Computed values

wurtzite gallium(III) arsenide [No. 186], arsenic-on-gallium antisite defect (As(Ga))
functional: DFT-HSE06
remark: further charges may be stable
(+2/+1) level relative to the valence band maximum: 0.37 eV
(+2/+1) level's depth below the conduction band minimum: 0.98 eV
(+1/0) level relative to the valence band maximum: 0.73 eV
(+1/0) level's depth below the conduction band minimum: 0.61 eV

Li1 O2 Ta1 [No. 194], oxygen vacancy (V(O))
functional: r2SCAN with HSE06 band edges
(0/-1) level relative to the valence band maximum: 1.99 eV
(0/-1) level's depth below the conduction band minimum: 0.71 eV
(-1/-2) level relative to the valence band maximum: 2.46 eV
(-1/-2) level's depth below the conduction band minimum: 0.24 eV

lithium aluminum nitride [No. 206], nitrogen-on-aluminum antisite defect (N(Al))
functional: DFT-HSE06
(+2/0) level relative to the valence band maximum: 0.89 eV
(+2/0) level's depth below the conduction band minimum: 3.26 eV
(0/-2) level relative to the valence band maximum: 2.28 eV
(0/-2) level's depth below the conduction band minimum: 1.87 eV
(-2/-3) level relative to the valence band maximum: 3.45 eV
(-2/-3) level's depth below the conduction band minimum: 0.70 eV

Cu1 In2 P1 S2 [No. 119], magnesium incorporated on the indium sublattice (Mg(In))
functional: DFT-HSE06
(0/-1) level relative to the valence band maximum: 0.05 eV
(0/-1) level's depth below the conduction band minimum: 0.93 eV

2H-SnS2 [P-3m1], Er on Sn's site
functional: r2SCAN+rVV10 with HSE06 band edges
remark: 4f levels left out
(+1/-1) level relative to the valence band maximum: 0.69 eV
(+1/-1) level's depth below the conduction band minimum: 1.63 eV

Zn2TeSe [R3m], Te on Zn's site, site 3a at 0 0 0
functional: r2SCAN+rVV10 with HSE06 band edges
(-1/-2) level relative to the valence band maximum: 1.14 eV
(-1/-2) level's depth below the conduction band minimum: 0.41 eV

Zn3In2Se6 [R3], Li on Zn's site
functional: DFT-HSE06
remark: further charges may be stable
(0/-1) level relative to the valence band maximum: 0.35 eV
(0/-1) level's depth below the conduction band minimum: 1.53 eV

cubic magnesium arsenide [No. 206], interstitial lithium atom (Liᵢ)
functional: r2SCAN with HSE06 band edges
(+1/0) level relative to the valence band maximum: 2.02 eV
(+1/0) level's depth below the conduction band minimum: 0.03 eV

beta-gallia, silicon-germanium pair (Si(Ga)–Ge(Ga))
functional: DFT-r2SCAN
remark: at or just beyond a band edge in HSE06
(+2/0) level relative to the valence band maximum: 3.34 eV

alpha-aluminium oxide, silicon-magnesium pair (Si(Al)–Mg(Al))
functional: DFT-HSE06
remark: some electrons of Mg_Al–Si_Al(-4) may be the host's own
(-2/-4) level relative to the valence band maximum: 8.07 eV
(-2/-4) level's depth below the conduction band minimum: 0.03 eV

C1 N4 Si2 [No. 41], nitrogen interstitial (Nᵢ)
functional: DD-RSH-CAM
(-2/-3) level relative to the valence band maximum: 5.84 eV
(-2/-3) level's depth below the conduction band minimum: 1.62 eV

ordered Cd₀.₂₅Zn₀.₇₅Se [No. 215], selenium-on-cadmium antisite defect (Se(Cd))
functional: DD-RSH-CAM
remark: further charges may be stable
(+2/+1) level relative to the valence band maximum: 0.49 eV
(+2/+1) level's depth below the conduction band minimum: 2.21 eV
(+1/0) level relative to the valence band maximum: 0.88 eV
(+1/0) level's depth below the conduction band minimum: 1.82 eV
(0/-2) level relative to the valence band maximum: 2.22 eV
(0/-2) level's depth below the conduction band minimum: 0.48 eV

chalcopyrite AgGaS2 [I-42d], interstitial S
functional: r2SCAN with HSE06 band edges
(+1/0) level relative to the valence band maximum: 0.50 eV
(+1/0) level's depth below the conduction band minimum: 1.75 eV

ordered Mg₀.₇₅Zn₀.₂₅O [No. 8], holmium incorporated on the zinc sublattice (Ho(Zn))
functional: DFT-HSE06
remark: 4f levels left out
(+1/0) level relative to the valence band maximum: 4.21 eV
(+1/0) level's depth below the conduction band minimum: 0.11 eV

Ca4 O19 P6 [No. 2], sulfur incorporated on the oxygen sublattice (S(O)), site 2i at 0.18 0.97 0.44
functional: DD-RSH-CAM
(+2/+1) level relative to the valence band maximum: 2.76 eV
(+2/+1) level's depth below the conduction band minimum: 7.37 eV
(+1/0) level relative to the valence band maximum: 3.04 eV
(+1/0) level's depth below the conduction band minimum: 7.09 eV
(0/-2) level relative to the valence band maximum: 6.75 eV
(0/-2) level's depth below the conduction band minimum: 3.38 eV

Ag2BeSiSe4 [I-4], Si on Be's site
functional: r2SCAN with HSE06 band edges
(+2/0) level relative to the valence band maximum: 1.23 eV
(+2/0) level's depth below the conduction band minimum: 1.21 eV

monoclinic hafnium dioxide [No. 14], lanthanum-carbon pair (La(Hf)–C(O))
functional: DFT-r2SCAN
(+3/+2) level relative to the valence band maximum: 2.20 eV
(+2/0) level relative to the valence band maximum: 2.25 eV
(0/-1) level relative to the valence band maximum: 2.50 eV
(-1/-2) level relative to the valence band maximum: 2.77 eV
(-2/-3) level relative to the valence band maximum: 3.13 eV

BaNdGaO4 [P212121], Nd on Ba's site
functional: r2SCAN with HSE06 band edges
remark: further charges may be stable; 4f levels left out
(+1/-1) level relative to the valence band maximum: 4.38 eV
(+1/-1) level's depth below the conduction band minimum: 1.10 eV

β-Si3N4 [P63/m], B on Si's site next to Si on N's site
functional: DFT-HSE06
remark: B_Si–Si_N(0) can rearrange into a lower defect; B_Si–Si_N can rearrange into a lower defect
(+1/0) level relative to the valence band maximum: 1.69 eV
(+1/0) level's depth below the conduction band minimum: 4.09 eV

magnesium telluromolybdate [No. 18], molybdenum-on-tellurium antisite defect (Mo(Te))
functional: DFT-HSE06
(+2/+1) level relative to the valence band maximum: 1.68 eV
(+2/+1) level's depth below the conduction band minimum: 2.52 eV
(+1/0) level relative to the valence band maximum: 2.51 eV
(+1/0) level's depth below the conduction band minimum: 1.68 eV
(0/-1) level relative to the valence band maximum: 3.33 eV
(0/-1) level's depth below the conduction band minimum: 0.86 eV

chalcopyrite Ga2AsP [I-42d], P vacancy
functional: DD-RSH-CAM
remark: further charges may be stable
(+3/+1) level relative to the valence band maximum: 0.03 eV
(+3/+1) level's depth below the conduction band minimum: 2.10 eV
(+1/-1) level relative to the valence band maximum: 0.93 eV
(+1/-1) level's depth below the conduction band minimum: 1.20 eV
(-1/-3) level relative to the valence band maximum: 1.97 eV
(-1/-3) level's depth below the conduction band minimum: 0.16 eV

copper germanium sulfide [No. 44], germanium interstitial (Geᵢ)
functional: r2SCAN with HSE06 band edges
remark: further charges may be stable
(+2/0) level relative to the valence band maximum: 0.21 eV
(+2/0) level's depth below the conduction band minimum: 0.44 eV

tin(IV) selenite [No. 14], fluorine incorporated on the oxygen sublattice (F(O)), site 4e at 0.28 0.16 0.2
functional: r2SCAN with HSE06 band edges
(+1/0) level relative to the valence band maximum: 2.46 eV
(+1/0) level's depth below the conduction band minimum: 2.49 eV
(0/-1) level relative to the valence band maximum: 3.67 eV
(0/-1) level's depth below the conduction band minimum: 1.28 eV

Ca1 Si1 Sr1 [No. 62], silicon interstitial (Siᵢ)
functional: DFT-HSE06
(+2/+1) level relative to the valence band maximum: 0.25 eV
(+2/+1) level's depth below the conduction band minimum: 0.60 eV
(+1/0) level relative to the valence band maximum: 0.67 eV
(+1/0) level's depth below the conduction band minimum: 0.19 eV